Calculated properties

rev-vdW-DF2 predicts that the reaction Mo(Cp)* → Mo* + (Cp)* on Mo/Si-terminated tetragonal MoSi2(110) (remark: DFT didn't follow the whole path) has a Mo-C bond length in the transition state (breaking bond) of 3.19 Å, a rigid-slab imaginary frequency at the first-order saddle point, given as a positive number of 37 cm^-1, a net Bader charge on the adsorbate in the activated complex of -1.08 e and a zero-point energy correction to the forward activation energy of -0.11 eV.